DFT results

Calculations on a neutral Cu vacancy defect in CsCl-type PdCu (simulation box of 32 atoms) with r2SCAN yield a mean outward shift of the defect site's first shell of neighbours of -0.054 Å and a largest shift of a host atom of 0.054 Å.

Calculations on a sheet of alpha-AuSe in C2/m (2 layers) with PBE+D3(BJ) yield a work function of 4.9 eV.

With PET-OMat-S+D3(BJ) (machine-learned potential), we obtain for Sb replacing Bi (site 2 of 3) in nevskite (bismuth monoselenide) in P-3m1, #164 (1 of 18 replaced) a substitution energy of 0.3 eV.

Calculations on As replacing S (next to 3 Ta) in MoTaS4 in P-6m2, #187 (1 of 16 replaced) with PBE yield a density of states within about 0.4 eV of the Fermi level of 0.365 states/eV per atom.